Compound  Space group  Case  Functional  Remark  Defect formation energy E^f for a mid-gap Fermi level [eV]
alpha-quartz-type GaAsO4  No. 152  Ga-site Si, at the chemical potential limit most favorable to the defect  r²SCAN with HSE06 band edges  -  -0.07
BaMg2P2  P-3m1  K on Ba's site, in the growth that favours it most  r²SCAN+rVV10 with HSE06 band edges  -  0.10
ZnMgSe2  No. 122  vacant Zn site, at the chemical potential limit most favorable to the defect  r²SCAN+rVV10 with HSE06 band edges  further charges may be stable  1.54
DyTlSe2  No. 166  Dy-site Mg, at the chemical potential limit most favorable to the defect  r²SCAN+rVV10 with HSE06 band edges  -  -0.69